Simulation summary

## tantalum diselenide, sheet, two layers, turned 180°, Se over Ta
LDA results
DOS near E$_F$ (about ±0.2 eV): 0.817 states/eV per atom